First-principles data

- alpha-gallium mononitride, Sn-Fe pair (Sn_Ga–Fe_Ga), charge +1, spin 5/2, about Cs symmetry, nucleus: Ga with 4 N at 1.94 to 1.95 Å, 3.19 Å from the atom with the most spin, mean of 2 alike: r2SCAN on HSE06 geometries e²qQ/h for ⁶⁹Ga -2.70 MHz, Voronoi atomic spin population ρ 0.011 electrons
- gas-phase dissociation TeH(OtBu)⁺ → Te(OtBu)⁺ + H: ωB97M-V//ωB97X-D3(BJ) (remark: not checked against measurements; the ion is at best metastable) reaction energy for dissociation at 0 K 2.56 eV
- distorted cubic TaN(100) without adsorbates, N atom (bonded to 2 C and Zr, and to Ta of the surface; N-C 1.47 Å, N-Zr 2.19 Å, N-surface Ta 2.31 Å) of intact adsorbed ZrCp(NMe2)3, surface coverage 0.65 nm⁻²: PBEsol ΔSCF on r2SCAN+rVV10 geometries (remark: its lab check passed, but had no case like this; the thin slab distorts; the surface is metastable, as it has a lower form; the slab is probably too thin, so it may be 0.4 eV off) binding energy of the N 1s photoemission line (zero at the Fermi level, calibrated using one measured line) 399.69 eV, N 1s binding energy shift relative to the substrate peak 1.06 eV
- amorphous In-Ga oxide (In:Ga = 1:5), Ga atom (bonded to 4 O; 3.46 Å from the defect) at an O vacancy holding two H (charge +2; as one H on metal and a hydroxyl; the missing O was bonded to 1 In and 2 Ga; nearest metals Ga at 1.8 Å, Ga at 1.9 Å, In at 2.5 Å, Ga at 3.2 Å and Ga at 3.6 Å): r²SCAN (remark: not checked against measurements; a learned potential made the glass; without the cell's charged background, about 0.2 eV higher per unit of positive charge; with the core hole its sign may differ) Ga 1s BE shift (initial state only) vs. mean Ga BE of the defect-free film -0.03 eV, initial-state gallium 1s core-electron binding energy minus that of the same atom without the defect 0.10 eV
- loss of one Cl atom from adsorbed SiClF2 to the Si/Ti-terminated Ti5Si3(0001) surface, leaving SiF2* and Cl*: harmonic transition-state theory on rev-vdW-DF2 (remark: this method missed its lab check on barriers; the program warned about an electronic state) log₁₀ of the forward rate constant kf (s⁻¹) at 200 °C 4.3, log₁₀ of the forward rate constant kf (s⁻¹) at 300 °C 5.8, log₁₀ of the forward rate constant kf (s⁻¹) at 400 °C 6.8, common logarithm of the rate constant of the back reaction in s⁻¹ per site, at 300 °C and unit coverages -5.1
- GaAs (110) surface, bare before adsorption, with 4.4 × 10¹⁴ F atoms/cm² adsorbed, removal of one surface atom as AsF3(g), 1.35 nm² supercell: HSE06//r2SCAN+rVV10 (remark: not checked against measurements; a rebuilt layer, which a real surface needn't reach; an upper bound) ΔE_removal at the most favorable site found, with any ligands drawn from the surface 4.10 eV
- SiO2 on Si0.5Ge0.5(001) strained to Si, Si dangling bond (backed by two Si and one Ge, a centre of the Pb family) with added F near the interface, 0.9 Å into the Si0.5Ge0.5 from interface 1: HSE06 (remark: one site in one model; the passivant doesn't stay bonded at the defect; the defect moves or rebonds away from this site; its rebonding leaves an atom further out short of a bond) total spin magnetization in charge state -1 1 Bohr magnetons, minimum bond length at the F atom (F–Si bond), charge state -1 1.588 angstrom, q_IAO(F), charge state -1 -0.54 e, Hirshfeld spin on the main spin-bearing atom, Si, q = -1 0.53 Bohr magnetons
- Langmuir–Hinshelwood step HCOOH* + F* → HCOO* + HF* on the (111) surface of Rh precovered with 9.9 F per nm², supercell area of 1.01 nm²: harmonic transition-state theory on RPBE//rev-vdW-DF2 (remark: an adsorbed state may be short-lived; only an estimate, as no saddle converged) common logarithm of the rate constant of the back reaction in s⁻¹ per site, at 300 °C and unit coverages 2.8
- vapor-phase conversion of HfH3Cl and SiH4 into HfH4 and SiH3Cl by exchange of ligands: collision-limit rate theory on ωB97M-V//ωB97X-D3(BJ) (remark: not checked against measurements; no saddle was found, and the real rate may be far lower) log10 of an upper limit on the rate constant (cm³ molecule⁻¹ s⁻¹) at 100 °C in the high-pressure limit -28.5, log10 of an upper limit on the rate constant (cm³ molecule⁻¹ s⁻¹) at 200 °C in the high-pressure limit -24.5, log10 of an upper limit on the rate constant (cm³ molecule⁻¹ s⁻¹) at 300 °C in the high-pressure limit -21.8, log10 of an upper limit on the rate constant (cm³ molecule⁻¹ s⁻¹) at 400 °C in the high-pressure limit -20.0
- monoclinic zirconium(IV) oxide (P21/c, #14), Ta-Mg pair (Ta_Zr–Mg_Zr), global-minimum configuration found for each charge state: HSE06 (remark: the supercell may bias an open shell's anisotropy; its two charges lie on unlike sites or axes; not checked against measurements) CTL (-1/-2) referenced to the valence band edge, cell volume changed hydrostatically by -1.5% 5.054 eV, CTL (-1/-2) referenced to the valence band edge, cell volume changed hydrostatically by +1.5% 4.983 eV, (-1/-2) charge transition level above the VBM at -2% biaxial strain in the (001) plane 5.213 eV, (-1/-2) charge transition level above the VBM at +2% biaxial strain in the (001) plane 4.860 eV, (-1/-2) charge transition level above the VBM at -1% strain under uniaxial stress along [100] 5.062 eV, (-1/-2) charge transition level above the VBM at +1% strain under uniaxial stress along [100] 4.956 eV
- gas-phase protolysis Mo(CH2CHCH2)Cp(CO)2 + H2O2 → Mo(OOH)Cp(CO)2 + CH3CHCH2: ωB97X-D3(BJ) length of the newly formed Mo–O bond in the first product 2.06 angstrom, Mayer bond index for the Mo-O bond formed in the first product 1.10, q_Mo (Hirshfeld, product 1) 0.41 e, new H–C bond length in the second product 1.10 angstrom, Mayer bond index for the H-C bond formed in the second product 0.96
- free-standing HfO2 slab (parent phase: polar orthorhombic Pca21, orientation: (010), cation layers: 6), 1 by 2 cell, nothing adsorbed on either side, c is the polar direction: r2SCAN on r2SCAN+rVV10 geometries (remark: not checked against measurements; it may have no barrier to the lower form; only metastable) γ_surf (mean of both faces) 2.1 J/m2, energy with respect to the bulk monoclinic (P21/c) phase 631.2 meV per cation, absolute value of the vacuum-level discontinuity across the film 0.00 eV
- ruthenium monoaluminide (Pm-3m, #221), atomic chlorine adsorbed on the (110) surface, Cl at the step of the unreconstructed (5 4 -1) vicinal (step line [1-11], 10.9 Å terraces, 10.3 Å of step per Cl), neighbours 1 edge Al and 1 edge Ru: PBEsol (remark: not checked against measurements) energy relative to the best terrace site, lower of 2 distinct values -0.23 eV, energy relative to the best terrace site, higher of 2 distinct values -0.20 eV
- aqueous-phase rupture of the Ge–O linkage in GeF3-OSiH3, a cluster mimicking the oxide on SiGe, by HF in the presence of H3O⁺, extra explicit H2O: 3, etchant: 1 mol/L, preassociated, mechanism: associative: LC-ωPBE-D3(BJ)/SMD//B3LYP-D4 (remark: this method missed its lab check; the vibrations don't confirm a saddle) free energy of activation ΔG_act (25 °C, max. rise from reactants or any prior minimum) 34.5 kJ mol⁻¹, log₁₀(k_TST/s⁻¹) per bond (25 °C, [preassociated etchant] = 1 M) 6.7
- a-InZnO (In:Zn = 1:3), O atom (neighbours Zn at 1.87 Å (which has 3 O), Zn at 2.02 Å (4 O), Zn at 2.08 Å (4 O), In at 2.26 Å (5 O); 1.49 Å from the defect) at an O vacancy (charge +2; the missing O was bonded to 1 In and 3 Zn; nearest metals Zn at 2.1 Å, Zn at 2.1 Å, In at 2.5 Å, Zn at 2.8 Å and In at 3.3 Å): HSE06 on r2SCAN geometries (remark: such values missed their lab check; a learned potential made the glass; the sign means little, as η is near 1) C_Q(¹⁷O) -1.41 MHz, η (EFG) 0.94
- rutile GeO2 (P42/mnm), Cu on Ge's site, charge 0, spin 3/2, about Cs symmetry, nucleus: O with 2 Ge at 1.85 Å and 1 Cu at 1.95 Å, 1.95 Å from the atom with the most spin, mean of 2 alike: HSE06 a_iso(¹⁷O) -28.3 MHz, A_dip(¹⁷O) (A∥ = A_iso + 2A_dip) -7.15 MHz, nuclear quadrupole coupling constant of ¹⁷O 8.33 MHz, quadrupole asymmetry parameter 0.00, Voronoi atomic spin population ρ 0.133 electrons, site-projected net spin of s character (PAW sphere) 0.011 electrons
- diamond-cubic germanium, F-C pair (F_i–C_Ge), at the measured lattice, charge +1, Cs symmetry, local vibrational mode: the 2nd highest of 4: RPBE harmonic wavenumber for a supercell of 64 lattice sites with single-k-point sampling 538 1/cm
- an N vacancy with added 2 H near the interface of Si3N4 on the polar faces of GaN, 1.4 Å into the GaN from interface 1, the Ga face, (0001), of GaN against Si3N4: TASK (remark: one site in one model; its depth differs with its charge; the same calculation in HSE06 missed its lab check) energy of the +1/-1 transition level relative to the valence-band edge of GaN 2.99 eV
- the reaction AlClF2* → AlF2* + Cl* on Al-terminated Ni2Al3(10-11): RPBE//rev-vdW-DF2 (remark: this method puts whole depositions too far uphill) ΔE_rxn (species adsorbed separately) 0.14 eV
- α-quartz SiO2(0001) with 9.7 geminal silanols/nm² and 5.6 added HF/nm², one impact of a neutral 50 eV Ar atom, normal impact, aimed 0.1 Å from the top Si atom, perpendicular distances of the path 0.63 Å to O 3.1 Å above the top and 0.63 Å to H 2.6 Å above the top, slab temperature 0 K, depth zero at the host's highest atom, positive into the slab, negative above: r2SCAN molecular dynamics (remark: the total energy wasn't well conserved; one trajectory, not a mean) increase in potential energy at t = 25.7 fs 9.85 eV, increase in potential energy at t = 33.1 fs 13.92 eV, increase in potential energy at t = 48.7 fs 16.58 eV, increase in potential energy at t = 99 fs 24.26 eV, increase in potential energy at t = 202.9 fs 18.96 eV, increase in potential energy at t = 243.6 fs 16.82 eV
- an extra Hf atom in amorphous Ti37Al27C36, relaxed from the largest voids, mean over sites: RPBE on r2SCAN geometries (remark: not checked against measurements; a learned potential made the glass) heat of solution relative to bulk Hf -0.20 eV
- a-GaZnO (Ga:Zn = 1:2), Zn atom (bonded to 4 O; to 5 O without the defect; 2.66 Å from the defect) at an O vacancy (charge +2; the missing O was bonded to 1 Ga and 3 Zn; nearest metals Zn at 2.1 Å, Ga at 2.3 Å, Zn at 2.5 Å, Zn at 2.7 Å and Zn at 2.9 Å): LAK on r2SCAN geometries (remark: such values missed their lab check; a learned potential made the glass; includes a lasting rearrangement of the glass; the sign means little, as η is near 1) electric quadrupole interaction constant C_Q(⁶⁷Zn) -24.7 MHz
- amorphous In-Ga-Zn-O (In:Ga:Zn = 2:1:3), nearest metal to an H on metal at an O vacancy holding one H (charge +1): HSE06 on r2SCAN geometries (remark: such values missed their lab check; a learned potential made the glass; some sites include a lasting rearrangement of the glass) mean absolute ⁶⁷Zn quadrupolar coupling constant C_Q over 10 sites where that atom is Zn 20.1 MHz, ⁶⁷Zn C_Q magnitude (min of 10 Zn sites) 9.6 MHz, upper end of the range of ⁶⁷Zn C_Q magnitudes across 10 sites occupied by zinc 29.8 MHz, 1σ width of the distribution of zinc-67 quadrupolar coupling (C_Q) magnitudes over 10 Zn sites 7.1 MHz
- titanium monosilicide (Pnma, #62), freestanding (010) thin film (t = 1.45 nm), 8 atomic layers thick, [100] transport direction, T = 300 K: r²SCAN (remark: not checked against measurements) ballistic electrical conductance per unit transverse length 3.77 G₀/nm, ballistic electrical conductance divided by cross-section area 0.201 ×10¹⁵ S/m², ballistic conductance per area normalized to the bulk value 0.843, conductivity relative to bulk at the same constant relaxation time 0.479
- Zn-doped rock-salt CaO (8 Zn replacing Ca in 16 formula units), constant-strain, single-domain values at 0 K for one stress-free quasirandom P1 structure, pseudocubic axes ordered a ≤ b ≤ c: PBEsol (remark: the same calculation in r2SCAN+rVV10 missed its lab check) mean static dielectric constant ε0 19.9, static εr (E ∥ a) 18.4, static relative permittivity along the b axis 21.7, static dielectric tensor component εcc 19.6
- the aqueous cleavage of the Si-N bond of Si(NHSiH3)(NH2)2-NH2 (a cluster model of silicon nitride) by HO2⁻ (keeping its O-O bond), 3 further explicit waters, etchant at 1 mol/L, associative path: ωB97M-V/C-PCM//B3LYP-D4 (remark: this method missed its lab check; the change with temperature is unreliable; ωB97M-V's Si-N barriers are far below those from measured etch rates) log10 of the per-bond transition state theory rate in s⁻¹ at 80 °C in 1 M etchant 4.6
- non-polar orthorhombic (Pbcn) HfO2 with N on 3.12% of the anion sites and H on 3.12% of the anion sites, Hf32O60N2H2 supercell, zero stress: HSE06 on r2SCAN+rVV10 geometries (remark: not checked against measurements) total energy difference with respect to the polar Pca2_1 polymorph 31.1 meV per formula unit
- wurtzite aluminium nitride (P63mc, #186), Zr-Zr pair (Zr_Al–Zr_Al), global-minimum configuration found for each charge state: HSE06 (remark: not checked against measurements) relaxation volume of the defect with charge +1, electron chemical potential at the VBM 18.2 Å3, ΔV_rel (q = +1, EF = EC) 25.2 Å3, slope of defect formation energy vs. (001) biaxial tensile strain, charge state +1, Fermi level at VBM -311 meV/%, minimum ∂E_form/∂ε over orientations, uniaxial tension along [100] with lateral relaxation, charge state +1, Fermi level at Ev -124 meV/%, maximum strain derivative of the defect formation energy over orientations, uniaxial tension along [100], charge state +1, Fermi level at the VBM -83 meV/%
- Al2SiO5 on GaN(0001), Ga atom (bonded to 1 O at 1.89 Å and 3 N at 1.93 to 1.95 Å; bonded to the added O; 0.9 Å into the GaN from the interface at the Ga face (0001) of GaN) at a Ga dangling bond (backed by three N) with added OH (charge 0; 0.2 Å into the amorphous Al2SiO5 from the interface at the Ga face (0001) of GaN) in a stack: HSE06 ΔSCF (remark: atoms' shifts narrowly missed their lab check; one small model of the interface) defect-induced shift in the Ga 2p binding energy of the same atom 0.71 eV
- a-InGaZnO4 with interstitial H, independent structural model 1 with 168 atoms: DD-PBE0 + transition-state theory with r2SCAN prefactors (remark: a learned potential made the glass; the activation energy is too high, to judge by measurements) lg(D / cm² s⁻¹) at 100 °C for q = +1 -18.2, lg(D / cm² s⁻¹) at 200 °C for q = +1 -14.4
- rutile titanium(IV) oxide (P42/mnm, #136), H-Ga pair (H_i–Ga_Ti), charge 0, C1 symmetry, local vibrational mode: the 2nd highest of 2, a bend or wag of H across its bond to O: r²SCAN (remark: the perfect host has unstable modes in r2SCAN) harmonic frequency 1066 1/cm, harmonic LVM frequency with one ¹⁶O located 0.98 Å from the defect H replaced by ¹⁸O 1064 1/cm
- gaseous NHCl2, name: dichloroamine: binary-encounter-Bethe (BEB) theory on G0W0 levels//ωB97X-D3(BJ) (remark: not checked against measurements) Maxwellian electron-impact ionization rate coefficient at Te = 2 eV 1.7e-16 m³/s, Maxwellian electron-impact ionization rate coefficient at Te = 3 eV 1.6e-15 m³/s, Maxwellian electron-impact ionization rate coefficient at Te = 5 eV 1.1e-14 m³/s, Maxwellian electron-impact ionization rate coefficient at Te = 10 eV 6.1e-14 m³/s